First-principles data

According to GGA-PBEsol, Pd5AuAgIn5 (space group Cm) has a density of states within about 0.4 eV of the Fermi energy of 0.382 states/eV per atom.